Simulation summary

Cd4FeOTe4 (space group I-4) by PBEsol+DMFT => maximum long-time d-shell magnetic moment in the paramagnetic phase 3.145 μB, highest instantaneous on-site magnetic moment of the d electrons 3.216 μB
Tl2MnBr4Cl2 (space group I4/mmm) by PBEsol+DMFT => maximum long-time d-shell magnetic moment in the paramagnetic phase 3.266 μB, highest instantaneous on-site magnetic moment of the d electrons 3.480 μB
orthorhombic lanthanum titanium trioxide (space group Pnma) by PBEsol+DMFT => maximum long-time d-shell magnetic moment in the paramagnetic phase 0.430 μB, highest instantaneous on-site magnetic moment of the d electrons 1.350 μB
Ta2Cr2O11 (space group R-3m), substitutional H impurity at the O site (site 3 of 3), 1 in every 22 substituted by PBEsol+DMFT => maximum long-time d-shell magnetic moment in the paramagnetic phase 1.033 μB, highest instantaneous on-site magnetic moment of the d electrons 1.847 μB